DFT results

| Compound | Symmetry | System | Theory | Remark | Result |
|---|---|---|---|---|---|
| trirutile Bi₂MgO₆ | - | Cr at the Bi position, 1 in every 8 substituted | PBEsol+U | - | net spin magnetization integrated over the cell 0.957 Bohr magnetons; max. atomic spin moment ms 1.246 Bohr magnetons |
| As₂SbSn₄ | I4̄2m | In at the Sb position, 1 in every 5 substituted | r2SCAN meta-GGA | - | N(E) within ~0.4 eV of EF 0.287 states/eV per atom |
| TiSi2-type Ge₂Ti | - | - | r²SCAN+rVV10 | - | N(E) within ~0.2 eV of EF 0.328 states/eV per atom |
| Co₄FeNi₆Pt | Immm | - | r2SCAN meta-GGA | - | ρ_calc 10.37 g/cm3; ⟨dNN⟩ 2.449 Å; unit-cell edge length a 3.493 Å; lattice constant b 7.277 Å; c-axis lattice parameter 10.57 Å; mean separation ⟨d⟩ between platinum and its 12 closest neighbors 2.557 Å |
| BiGa₂Sn₂ | I4/mmm | (1 0 0) surface plane, thickness t = 7.7 Å | PET-OMat-S (machine-learned potential) | - | surface energy σ 0.29 J/m^2 |
| WSnS4 | Pmmn | sheet, 1 layer | r²SCAN+rVV10 | - | cleavage energy 0.35 J/m^2 |
| Cl₂FRb | Cm | O at the F position, 1 in every 9 substituted | r²SCAN0 | - | calculated HOMO-LUMO gap 3.121 eV; net spin magnetization integrated over the cell 1 Bohr magnetons; max. atomic spin moment ms 0.410 Bohr magnetons |
| Se₄V₃ | C2/m | - | PBEsol+SOC | - | N(E) within ~0.4 eV of EF 0.633 states/eV per atom; max. atomic spin moment ms 1.814 Bohr magnetons; maximum magnitude of the site-projected orbital moment 0.020 Bohr magnetons |
| BiC₃Ti₄ | R3̄m | (112̄0) surface plane, thickness t = 6.3 Å | mBEEF | - | work function Φ 3.73 eV |
| AlCuMnPt | - | film, in (110) orientation,, ~11 Å thick, outermost Al replaced by In | HSE06 hybrid DFT | - | work function Φ 4.36 eV |
| Ag3In2GaSe6 | C2/m | - | r2SCAN meta-GGA | - | atomic volume 21.9 Å^3/atom |
| CoSb₂Y | P4/nmm | neutral H interstitial, cell size N_atoms = 32 | HSE03 | - | N(E) within ~0.4 eV of EF 0.343 states/eV per atom; electron spin polarization in an energy window around EF -24.88 %; net spin magnetization integrated over the cell 12.38 Bohr magnetons; max. atomic spin moment ms 1.736 Bohr magnetons |
| GeLa₄Sb | - | film, in (001) orientation,, around 9 Å in thickness, indices relative to the ordered structure's axes | r2SCAN meta-GGA | - | work function Φ 3.48 eV |
| CoIr₃ | Imm2 | (1 0 0) surface plane, thickness t = 4.0 Å | r2SCAN meta-GGA | doubtful | work function Φ 4.81 eV |
| AsRhTe | P2₁3 | - | BEEF-vdW | - | aggregate compressional wave velocity VP 4.918 km s⁻¹; transverse acoustic velocity vT in polycrystalline form 2.884 km s⁻¹; θD from the mean sound velocity 347.1 K |
| cubic perovskite BaO₃Zr | - | La at the Zr position, 1 in every 8 substituted | DFT (PBEsol) | - | net spin magnetization integrated over the cell 0.998 Bohr magnetons; max. atomic spin moment ms 0.117 Bohr magnetons |
| Rb3O4F | I4/mmm | (100) surface, 8.1 Å film | r²SCAN+D3(BJ) | doubtful: it includes the strain energy of another functional's geometry | surface energy σ 0.39 J/m^2 |
| N₂NbY | Pnma | (0 1 0) surface plane, thickness t = 4.9 Å | PET-OMAD-S (machine-learned potential) | - | surface energy σ 2.03 J/m^2 |
| PdPtSb₂ | P3̄m1 | (101̄0) surface plane, thickness t = 10.7 Å | DFT-LDA | - | work function Φ 4.78 eV |
| Ge₂NY₄ | I4/mmm | (0 0 1) surface plane, thickness t = 15.1 Å | TM | - | N(E) within ~0.2 eV of EF 0.631 states/eV per atom |
| Y5Co2Pt | Fmmm | neutral Pt vacancy, 32-atom cell | DFT-LDA | - | N(E) within ~0.4 eV of EF 1.061 states/eV per atom |
| ordered Cd₀.₄Hg₀.₆Se₀.₄Te₀.₅S₀.₁ | Pm | - | Stillinger-Weber (force field) | - | Voigt–Reuss–Hill shear modulus 19.42 GPa; Young's modulus (Voigt–Reuss–Hill average) 51.23 GPa; highest Gamma-point phonon wavenumber of the calculated cell 345.8 1/cm; mixing energy relative to Cd₂Hg₃Se₂Te₃ and Cd₂Hg₃Se₂S₃ in the R3m structure -1.919 meV per atom; Hill-averaged Poisson ratio 0.319; aggregate compressional wave velocity VP 3.183 km s⁻¹ |
| Co₂PrSi₂ | I4/mmm | (1 0 0) surface plane, thickness t = 5.8 Å | DFT (PBEsol) | - | surface energy σ 2.10 J/m^2 |
| half-Heusler MgPdSb | F-43m | (110) surface, 15.5 Å film | HSE06 hybrid DFT | doubtful | N(E) within ~0.2 eV of EF 0.349 states/eV per atom |
| cubic CdO₂ | - | - | WC | - | Voigt–Reuss–Hill shear modulus 37.10 GPa; Young's modulus (Voigt–Reuss–Hill average) 101.4 GPa; elastic constant C11 187.9 GPa; elastic constant C12 95.20 GPa; elastic constant C44 31.95 GPa; Hill-averaged Poisson ratio 0.366 |
| AgIn₃Ti₄ | I4/mmm | neutral vacant Ag site, relative to the pure elements, supercell of 32 atoms | r2SCAN meta-GGA | - | E_form 1.77 eV |
| Ca₅SbSn₂ | I4/mcm | neutral O interstitial, cell size N_atoms = 32 | MS-B86bl | - | N(E) within ~0.4 eV of EF 0.273 states/eV per atom |
| ordered Cd₀.₇₅Zn₀.₂₅Te | Pmc2₁ | neutral vacant Te site (site 4 of 4), relative to the pure elements, supercell of 32 atoms | r²SCAN+SOC | doubtful: it includes the strain energy of another functional's geometry | E_form 2.97 eV |
| AgAsOS | P2₁ | - | r2SCAN meta-GGA | - | unit-cell edge length a 6.338 Å; lattice constant b 4.580 Å; c-axis lattice parameter 11.52 Å |
| Au₄GeZn | Fddd | (0 1 0) surface plane, thickness t = 4.5 Å | HSEsol | doubtful: it includes the strain energy of another functional's geometry | surface energy σ 0.99 J/m^2 |
| CCrNZr | R3m | (112̄0) surface plane, thickness t = 4.7 Å | HSE12s | not the ground state; doubtful: the cells may be in different spin or electronic states, so their differences needn't come from the stated change | magnetic moment 0.40 μB/atom |
| Pb2HgF6 | Immm | (001) surface, 12.2 Å film | r²SCAN+rVV10 | doubtful: it includes the strain energy of another functional's geometry | surface energy σ 0.39 J/m^2 |